[HSE06 + spin-orbit coupling] W2ZnLa2Ba2O12 (R-3), electrons as charge carriers: Seebeck coefficient α for a doping density of 1e+18/cm³ at 600 K = -789 μV K⁻¹, Seebeck coefficient α for a doping density of 1e+19/cm³ at 600 K = -591 μV K⁻¹, Seebeck coefficient α for a doping density of 1e+20/cm³ at 600 K = -392 μV K⁻¹, Seebeck coefficient α for a doping density of 1e+21/cm³ at 600 K = -192 μV K⁻¹
[r²SCAN] InZn3CuS5 (P1): maximum polar LO phonon wavenumber = 350 cm-1
[r2SCAN+U] CaV(BO3)2 (P-1), at 600 K: phonon thermal conductivity = 4.5 W/(m K), kL (no isotope scattering) = 4.6 W/(m K), lattice contribution to the thermal conductivity with 100 nm grains = 3.9 W/(m K), phonon thermal diffusivity = 1.3 mm²/s, volumetric heat capacity at constant volume = 3.43 MJ/(m³ K), anharmonic phonon linewidth as a percentage of phonon frequency (weighted by heat capacity) = 3.4
[r²SCAN] Na2ZnSi2O6 (Fdd2), at 300 K: median mean free path of heat-carrying phonons = 21 nm, median phonon group velocity (heat-carrying modes) = 3.2 km/s, median lifetime of the phonons responsible for heat conduction = 7.3 ps
[r²SCAN] MoSnO4 (I41md), calculated at 300 K: 50% quantile of the κL-weighted phonon frequency distribution for a 100 nm grain size = 119 cm-1, 90% quantile of the κL-weighted phonon frequency distribution for a 100 nm grain size = 242 cm-1
[r²SCAN] Ba3Al10GeO20 (C2/m): maximum phonon frequency = 991 cm-1, highest longitudinal-optic mode frequency at the Brillouin zone centre = 989 cm-1, average phonon frequency ⟨ω⟩ = 442 cm-1, Debye temperature from the mean phonon frequency = 849 K, largest phonon band gap = 21 cm-1, zero-point energy (ZPE) = 82.3 meV per atom
[r2SCAN + spin-orbit coupling] Y2(CN2)3 (C2/m), electrons: (PF/τ)_max (300 K) = 14 ×10¹⁰ W/(m K² s), (PF/τ)_max (600 K) = 26 ×10¹⁰ W/(m K² s), (PF/τ)_max (900 K) = 37 ×10¹⁰ W/(m K² s)
[r²SCAN] K2Cu3US5 (Cmcm), at 300 K: median group velocity of heat-carrying phonons along the direction of lowest thermal conductivity = 1.4 km/s, median lifetime of the phonons responsible for heat conduction along the hardest heat-flow direction = 18 ps
[HSE06 + spin-orbit coupling] ordered W0.5Mo0.5S2 (P-3m1), electrons as charge carriers: Seebeck coefficient α for a doping density of 1e+18/cm³ at 300 K = -543 μV K⁻¹, Seebeck coefficient α for a doping density of 1e+19/cm³ at 300 K = -346 μV K⁻¹, Seebeck coefficient α for a doping density of 1e+20/cm³ at 300 K = -160 μV K⁻¹, Seebeck coefficient α for a doping density of 1e+21/cm³ at 300 K = -57 μV K⁻¹
[r²SCAN] BiYBa2O6 (C2/m): ε∞ = 4.36, ionic dielectric constant ε_ion = 18.5, n = 2.09, refractive index anisotropy (Δn) = 0.016, optical reflectivity at photon energies below Eg = 0.124, high-frequency polarizability α∞ = 20.0 Å³ per formula unit
[r2SCAN+U] Cr2Ni3O8 (C2221): average phonon frequency ⟨ω⟩ = 383 cm-1, Debye temperature from the mean phonon frequency = 735 K, largest phonon band gap = 125 cm-1, zero-point energy (ZPE) = 71.2 meV per atom, gravimetric heat capacity at constant volume (298 K) = 0.592 J g⁻¹ K⁻¹
[HSE06 + spin-orbit coupling] orthorhombic bismuth metasilicate (Cmc21), electrons as charge carriers: Seebeck coefficient α for a doping density of 1e+18/cm³ at 300 K = -485 μV K⁻¹, Seebeck coefficient α for a doping density of 1e+19/cm³ at 300 K = -289 μV K⁻¹, Seebeck coefficient α for a doping density of 1e+20/cm³ at 300 K = -112 μV K⁻¹, Seebeck coefficient α for a doping density of 1e+21/cm³ at 300 K = -17 μV K⁻¹